Computed values

4H-silicon carbide, point defect Au<sub>C</sub>, 4H polytype, hexagonal (h) C site, charge +3
functional: PBEsol
remark: from a small supercell, whose images affect the defect strongly
distance from Au to Si (the 3 nearest Si): 2.29 Å
stretching force constant between Au and Si (the 3 nearest Si): 11.7 eV/Å²
distance from Au to Si (the 4th nearest Si): 2.31 Å
stretching force constant between Au and Si (the 4th nearest Si): 10.8 eV/Å²